Crystal  Symmetry  System  Functional  Result
hexagonal La2O3  P-3m1  Ta on La's site  HSE06  closest tantalum–oxygen distance, charge state +2 2.02 angstrom; distance of the Ta atom from the lattice site, charge +2 0.23 angstrom; closest tantalum–oxygen distance, charge state 0 1.94 angstrom; distance of the Ta atom from the lattice site, charge 0 0.86 angstrom; closest tantalum–oxygen distance, charge state -2 1.93 angstrom; distance of the Ta atom from the lattice site, charge -2 0.47 angstrom
ZrHfO4  P-1  Ta substituting for Hf (Ta_Hf), an ordered alloy  DD-RSH-CAM  closest tantalum–oxygen distance, charge state +1 1.93 angstrom; distance of the Ta atom from the lattice site, charge +1 0.02 angstrom; closest tantalum–oxygen distance, charge state 0 2.01 angstrom; distance of the Ta atom from the lattice site, charge 0 0.02 angstrom; closest tantalum–oxygen distance, charge state -1 2.10 angstrom; distance of the Ta atom from the lattice site, charge -1 0.06 angstrom